| crystal | symmetry | system | functional | remark | result |
|---|---|---|---|---|---|
| In3 La9 N2 | P3̄m1, trigonal | neutral Laᵢ, supercell of 28 atoms | optB88-vdW | - | density of states within about 0.4 eV of the Fermi energy 0.860 states/eV per atom |
| Ca2 Pt3 Ru1 Si4 | P4̄m2, tetragonal | neutral Ru_{Pt} (5-fold site), supercell of 30 atoms | r2SCAN+SOC | - | density of states within about 0.4 eV of the Fermi energy 0.393 states/eV per atom |
| Ag3 Pt2 Sc3 | P31m, trigonal | neutral Nᵢ, supercell of 24 atoms | DFT (r2SCAN) | - | density of states within about 0.4 eV of the Fermi energy 0.488 states/eV per atom |
| Al2 Mo4 Ta1 W1 | R3̄m, rhombohedral | - | hybrid DFT (HSE06) | - | density of states within about 0.4 eV of the Fermi energy 0.789 states/eV per atom |
| PtSnTe | Pca21 | neutral Pt-on-Te antisite, 24-atom cell | HSE12 | - | density of states within about 0.4 eV of the Fermi energy 0.067 states/eV per atom |
| Co2 Nb8 Rh1 Sb4 | I4̄2m, tetragonal | neutral v_{Sb}, supercell of 30 atoms | DFT (r2SCAN) | - | density of states within about 0.4 eV of the Fermi energy 0.793 states/eV per atom |
| Se10 Sn4 Ta1 | P3̄m1, trigonal | neutral v_{Se} (site 5 of 5), supercell of 45 atoms | HISS | doubtful: the cells may differ in a second way, such as a distortion that only some of them made, so their differences needn't come from the stated change | density of states within about 0.4 eV of the Fermi energy 0.073 states/eV per atom |
| Ir7 Mo1 | Fm3̄m, cubic | - | HISS | - | density of states within about 0.4 eV of the Fermi energy 0.535 states/eV per atom |
| Y1 Zn12 | C2/m, monoclinic | Mg_{Zn} (site 3 of 3), 1-in-24 replacement | DFT (PBEsol) | - | density of states within about 0.4 eV of the Fermi energy 0.227 states/eV per atom |
| Pt1 Se8 Sn1 Ta2 | P3m1, trigonal | neutral v_{Ta} (site 1 of 2), supercell of 36 atoms | HSE06+D3(BJ) | - | density of states within about 0.4 eV of the Fermi energy 0.269 states/eV per atom |
| filled skutterudite SrRu₄Sb₁₂ | - | As_{Sb}, 1-in-24 replacement | BEEF-vdW | - | density of states within about 0.4 eV of the Fermi energy 0.635 states/eV per atom |
| Ru1 Se8 Ta3 | Cm, monoclinic | As_{Se} (site 2 of 4), 1-in-16 replacement | r2SCAN+rVV10 | - | density of states within about 0.4 eV of the Fermi energy 0.410 states/eV per atom |
| Ba6RuOsN6O | R3 | - | r2SCAN+D3(BJ) | doubtful: the cell isn't fully relaxed | density of states within about 0.4 eV of the Fermi energy 0.307 states/eV per atom; near-EF spin polarization 78.60 %; largest on-site spin moment 0.733 μB; formation energy referenced to the R3̄ phases of Ba₆Os₂N₆O and Ba₆Ru₂N₆O -3.225 meV/atom |
| Ta1 Ti1 | P4/mmm, tetragonal | neutral Ti_{Ta} (8-fold site), supercell of 32 atoms | r2SCAN+SOC | - | density of states within about 0.4 eV of the Fermi energy 1.605 states/eV per atom |
| La2 Pb1 Pd2 | P4/mbm, tetragonal | - | hybrid DFT (HSE06) | - | density of states within about 0.4 eV of the Fermi energy 0.471 states/eV per atom |
| ordered Ge₂Sn₁.₅Si₁.₅C₃ | Cm, monoclinic | - | DFT (PBEsol) | - | density of states within about 0.4 eV of the Fermi energy 0.157 states/eV per atom; formation energy referenced to the Pm phases of Ge₂Si₃C₃ and Ge₂Sn₃C₃ 31.02 meV/atom |
| Au1 C2 Ti4 Zn1 | P6̄m2, hexagonal | - | r2SCAN+SOC | - | density of states within about 0.4 eV of the Fermi energy 0.626 states/eV per atom |
| In2TeSe | R-3m | neutral Se-on-Te antisite, 28-atom cell | hybrid DFT (HSE06) | - | density of states within about 0.4 eV of the Fermi energy 0.420 states/eV per atom |
| ordered Sc₃PTe₁.₅S₀.₅ | P1̄, triclinic | As_{P}, 1-in-6 replacement | DFT (PBEsol) | - | density of states within about 0.4 eV of the Fermi energy 0.443 states/eV per atom |
| Al1 Cu4 Sc1 | F4̄3m, cubic | Si_{Al}, 1-in-4 replacement | r2SCAN+SOC | - | density of states within about 0.4 eV of the Fermi energy 0.261 states/eV per atom |
| Mg2Pd5Au5 | C2/m | - | DFT (PBEsol) | - | density of states within about 0.4 eV of the Fermi energy 0.399 states/eV per atom |
| Hf3Zr4Sc5Co2Bi4 | Amm2 | - | DFT (r2SCAN) | - | density of states within about 0.4 eV of the Fermi energy 0.752 states/eV per atom; formation energy referenced to the Amm2 phases of Hf₄Zr₂CoBi₂ and Zr₂Sc₄CoBi₂ 37.55 meV/atom |
| cubic perovskite BaMoO₃ | Pm3̄m, cubic | Ti_{Ba}, 1-in-8 replacement | DFT (PBEsol) | doubtful: the cell's symmetry or starting geometry may have kept it from a lower structure | density of states within about 0.4 eV of the Fermi energy 0.402 states/eV per atom; near-EF spin polarization 10.96 %; M_tot per cell 2.047 μB; largest on-site spin moment 1.750 μB |
| La1 Rh1 Sn3 | I4mm, tetragonal | - | hybrid DFT (HSE06) | - | density of states within about 0.4 eV of the Fermi energy 0.296 states/eV per atom |
| ordered SrMg₀.₂₅Zn₀.₇₅ | I4/mmm, tetragonal | - | hybrid DFT (HSE06) | - | density of states within about 0.4 eV of the Fermi energy 0.629 states/eV per atom |
| Mn1 O8 Sb1 Sn2 | Cmmm, orthorhombic | Al_{Sn}, 1-in-4 replacement | DFT (r2SCAN) | - | density of states within about 0.4 eV of the Fermi energy 0.070 states/eV per atom; near-EF spin polarization 90.82 %; M_tot per cell 7 μB; largest on-site spin moment 3.434 μB |
| NbW2Al | Immm | - | DFT-LDA | - | density of states within about 0.4 eV of the Fermi energy 0.878 states/eV per atom |
| GeSi7 | R-3m | As substituting for Si (next to 6 Si), 1 in 28 | DFT (r2SCAN) | - | density of states within about 0.4 eV of the Fermi energy 0.416 states/eV per atom |
| 1T-palladium ditelluride | - | Se_{Te}, 1-in-36 replacement | DFT (r2SCAN) | - | density of states within about 0.4 eV of the Fermi energy 0.468 states/eV per atom |
| Al1 P2 Pt10 Ti1 | I4/mmm, tetragonal | - | revTPSS | - | density of states within about 0.4 eV of the Fermi energy 0.433 states/eV per atom |
| BaMgIn3 | I4mm | neutral C interstitial, 25-atom cell | AM05 | - | density of states within about 0.4 eV of the Fermi energy 0.419 states/eV per atom |
| Mn3Co2Pt2Ni5 | Pm | Au substituting for Pt (next to 4 Co, 4 Mn, 2 Ni and 2 Pt), 1 in 4 | DFT (PBEsol) | - | density of states within about 0.4 eV of the Fermi energy 1.244 states/eV per atom; near-EF spin polarization 9.58 %; M_tot per cell 29.33 μB; largest on-site spin moment 3.126 μB |